First-principles data

| Formula | Symmetry | Theory | Remark | Density of electronic states g(E) within roughly 0.4 eV on either side of the Fermi level [states/eV per atom] | Spin polarization near EF [%] | Largest on-site spin moment [μB] | E − E(F-43m ordering) [meV per atom] |
|---|---|---|---|---|---|---|---|
| VMnFeMg | P-43m | r2SCAN+rVV10 | doubtful | 0.618 | -17.18 | 3.575 | -30.97 |